First-principles data

Compound  Symmetry  Method  Result
monoclinic Al3La3Ru2  C2/m  r²SCAN  electrons per atom (filled shells, La 5d) 2.2; band centre from the Fermi level (filled shells, La 5d) -2.10 eV; electrons per atom (filled shells, La 4f) 0.2; band centre from the Fermi level (filled shells, La 4f) -1.38 eV; electrons per atom (filled shells, Ru 4d) 7.4; band centre from the Fermi level (filled shells, Ru 4d) -2.15 eV
orthorhombic Br6GaIn3  Cmc21  r²SCAN+rVV10  electrons per atom (filled shells, In 5s) 1.9; band centre from the valence band top (filled shells, In 5s) -2.39 eV; electrons per atom (filled shells, In 5p) 0.9; electrons per atom (filled shells, Ga 4s) 1.0; band centre from the valence band top (filled shells, Ga 4s) -8.33 eV; electrons per atom (filled shells, Ga 4p) 1.6
6H-CdI2  P-3m1  r²SCAN+rVV10  electrons per atom (filled shells, Cd 4d) 10; band centre from the valence band top (filled shells, Cd 4d) -7.71 eV; electrons per atom (filled shells, I 5p) 5.5; band centre from the valence band top (filled shells, I 5p) -1.47 eV
Ba5Y8Mn4O21  I4/m  r²SCAN+U  electrons per atom (filled shells, O 2p) 5.1; band centre from the valence band top (filled shells, O 2p) -3.33 eV
monoclinic P2Sr  P21/c  r²SCAN  electrons per atom (filled shells, P 3p) 3.9; band centre from the valence band top (filled shells, P 3p) -3.18 eV
triclinic Ca3Ir2LaMn2O12  P1  r²SCAN+U  electrons per atom (filled shells, Ir 5d) 6.5; band centre from the Fermi level (filled shells, Ir 5d) -4.25 eV; electrons per atom (filled shells, O 2p) 5.0; band centre from the Fermi level (filled shells, O 2p) -4.00 eV
monoclinic AgClSe2  P21/c  r²SCAN+rVV10  electrons per atom (filled shells, Ag 4d) 9.8; band centre from the valence band top (filled shells, Ag 4d) -2.64 eV; electrons per atom (filled shells, Se 4p) 4.0; electrons per atom (filled shells, Cl 3p) 5.6; band centre from the valence band top (filled shells, Cl 3p) -2.27 eV
rhombohedral Cl6HfHgTl2  R3  r²SCAN+rVV10  electrons per atom (filled shells, Tl 6s) 2.0; band centre from the valence band top (filled shells, Tl 6s) -3.02 eV; electrons per atom (filled shells, Tl 6p) 0.8; electrons per atom (filled shells, Hg 5d) 10; band centre from the valence band top (filled shells, Hg 5d) -3.91 eV; electrons per atom (filled shells, Hf 5d) 2.4
monoclinic Cs2LuP2S7  C2  r²SCAN+rVV10  electrons per atom (filled shells, Cs 5p) 6.0; band centre from the valence band top (filled shells, Cs 5p) -7.42 eV; electrons per atom (filled shells, Lu 5d) 1.8; electrons per atom (filled shells, Lu 4f) 14; band centre from the valence band top (filled shells, Lu 4f) -4.17 eV; electrons per atom (filled shells, P 3p) 2.9
Y3AuAl3Ge2  P-62m  r²SCAN  electrons per atom (filled shells, Y 4d) 2.2; band centre from the Fermi level (filled shells, Y 4d) -2.75 eV; electrons per atom (filled shells, Au 5d) 9.5; band centre from the Fermi level (filled shells, Au 5d) -6.27 eV; electrons per atom (filled shells, Al 3p) 2.2; band centre from the Fermi level (filled shells, Al 3p) -3.81 eV
trigonal BaO8PtV2  P-3  r²SCAN  electrons per atom (filled shells, O 2p) 4.8; band centre from the valence band top (filled shells, O 2p) -2.75 eV
orthorhombic IrO8Ru3  Immm  r²SCAN  electrons per atom (filled shells, Ru 4d) 6.0; band centre from the Fermi level (filled shells, Ru 4d) -3.17 eV; electrons per atom (filled shells, Ir 5d) 6.6; band centre from the Fermi level (filled shells, Ir 5d) -3.74 eV; electrons per atom (filled shells, O 2p) 4.8; band centre from the Fermi level (filled shells, O 2p) -5.07 eV
C15H17F2NO2  P21  r²SCAN+rVV10  electrons per atom (filled shells, C 2p) 2.7; band centre from the valence band top (filled shells, C 2p) -5.62 eV; electrons per atom (filled shells, H 1s) 0.7; band centre from the valence band top (filled shells, H 1s) -5.86 eV; electrons per atom (filled shells, O 2p) 4.6; band centre from the valence band top (filled shells, O 2p) -4.22 eV
orthorhombic Al2Ba  Imma  r²SCAN  electrons per atom (filled shells, Ba 5p) 5.9; band centre from the Fermi level (filled shells, Ba 5p) -14.06 eV; electrons per atom (filled shells, Al 3p) 2.6; band centre from the Fermi level (filled shells, Al 3p) -2.37 eV
Y3ZrIr4  P4/mmm  r²SCAN  electrons per atom (filled shells, Y 4d) 2.1; band centre from the Fermi level (filled shells, Y 4d) -2.92 eV; electrons per atom (filled shells, Zr 4d) 2.9; band centre from the Fermi level (filled shells, Zr 4d) -3.62 eV; electrons per atom (filled shells, Ir 5d) 8.1; band centre from the Fermi level (filled shells, Ir 5d) -2.82 eV
tetragonal Ba2Sn7Zn  P-4m2  r²SCAN  electrons per atom (filled shells, Sn 5p) 2.9; band centre from the Fermi level (filled shells, Sn 5p) -3.05 eV
monoclinic Ba2PPt6Sb  C2/m  r²SCAN  electrons per atom (filled shells, Sb 5p) 3.7; band centre from the Fermi level (filled shells, Sb 5p) -4.23 eV; electrons per atom (filled shells, P 3p) 3.6; band centre from the Fermi level (filled shells, P 3p) -5.41 eV
tetragonal La4PPd12  I4mm  r²SCAN  electrons per atom (filled shells, P 3p) 3.7; band centre from the Fermi level (filled shells, P 3p) -4.87 eV
cubic Al16Fe7Zr6  Fm-3m  r²SCAN  electrons per atom (filled shells, Zr 4d) 3.2; band centre from the Fermi level (filled shells, Zr 4d) -1.78 eV; electrons per atom (filled shells, Fe 3d) 6.9; band centre from the Fermi level (filled shells, Fe 3d) -2.08 eV; electrons per atom (filled shells, Al 3p) 2.3; band centre from the Fermi level (filled shells, Al 3p) -3.46 eV
monoclinic Br5La4Re  C2/m  r²SCAN+rVV10  electrons per atom (filled shells, Br 4p) 5.3; band centre from the Fermi level (filled shells, Br 4p) -5.25 eV
hexagonal AuIn2La6  P-62m  r²SCAN  electrons per atom (filled shells, La 5d) 2.2; band centre from the Fermi level (filled shells, La 5d) -1.19 eV; electrons per atom (filled shells, La 4f) 0.1; band centre from the Fermi level (filled shells, La 4f) -0.88 eV; electrons per atom (filled shells, Au 5d) 9.4; band centre from the Fermi level (filled shells, Au 5d) -5.10 eV
Y2PdAu  P4/mmm  r²SCAN  electrons per atom (filled shells, Y 4d) 2.0; band centre from the Fermi level (filled shells, Y 4d) -2.46 eV; electrons per atom (filled shells, Pd 4d) 9.3; band centre from the Fermi level (filled shells, Pd 4d) -3.29 eV; electrons per atom (filled shells, Au 5d) 9.6; band centre from the Fermi level (filled shells, Au 5d) -5.20 eV
rhombohedral Br6Na2NpTl  R3  r²SCAN+U  electrons per atom (filled shells, Br 4p) 5.5; band centre from the valence band top (filled shells, Br 4p) -2.32 eV
monoclinic AcO4RbSi  P21/m  r²SCAN  electrons per atom (filled shells, Rb 4p) 5.9; band centre from the valence band top (filled shells, Rb 4p) -9.13 eV; electrons per atom (filled shells, Ac 6d) 1.1; band centre from the valence band top (filled shells, Ac 6d) -2.23 eV; electrons per atom (filled shells, Ac 5f) 0.4; band centre from the valence band top (filled shells, Ac 5f) -1.86 eV